Computed values

Q: What does WC give for monoclinic Ga₂Al₂PSb₂As (#5)?
A: The energy of mixing from Ga2Al2PAs3 and Ga2Al2PSb3 in the Fmm2 structure is 3.814 meV/atom.